With LAK, we obtain for ZrRuIrSi₂ [I-4m2] (at the lattice parameters of ZrRuCoSi₂) a DOS near EF (about ±0.2 eV) of 0.386 states/eV per atom.